WO3 (P-421m), Co substituting for W, 1 in 8; DFT-PBEsol (remark: doubtful: the moment doesn't fit the electron count, so bands are partly filled on this k-mesh); total spin moment ms of the cell: 2.794 Bohr magnetons; maximum spin magnetic moment on a single atom: 0.843 Bohr magnetons
Ge₅Si₂ (No. 8), V_Ge⁰ (site 7 of 10), 42-atom cell, Ge-rich; r²SCAN+rVV10 (remark: doubtful: it includes the strain energy of another functional's geometry); defect formation enthalpy ΔHf: 3.06 eV
chalcopyrite CuBSe₂ (No. 122), Ge_Cu, 1 in 10; DFT-r2SCAN; substitution energy: 3.37 eV
AlZnCa (No. 12), Mg_Zn, 1 in 12; DFT-HSE06; substitution energy: 0.32 eV
Zn₃Pd₂PtMg₃ (No. 189), Zn_Pd⁰, 27-atom cell, from the pure elements; vdW-DF-cx (remark: doubtful: it includes the strain energy of another functional's geometry); defect formation enthalpy ΔHf: 1.15 eV
SnSO (Imma); LDA (VWN) (remark: doubtful: it includes the strain energy of another functional's geometry); ΔE_mix vs. Fd-3m SnS₂ and Fd-3m SnO₂: 14.35 meV atom⁻¹
Fe2B (I4/mcm), (100) surface, 7.5 Å film; DFT-r2SCAN; density of states within about 0.2 eV of the Fermi energy: 0.495 states/eV per atom; spin polarisation of the electronic states near the Fermi level: -51.61 %; maximum spin magnetic moment on a single atom: 2.873 Bohr magnetons
Na2BSO4F3 (P-1), N substituting for O (site 2 of 4), 6.25% N; DFT-HSE06; computed maximum bandgap in the neighbourhood of the Fermi energy: 3.702 eV; computed highest occupied to lowest unoccupied eigenvalue gap: 3.133 eV; total spin moment ms of the cell: 1 Bohr magnetons; maximum spin magnetic moment on a single atom: 0.526 Bohr magnetons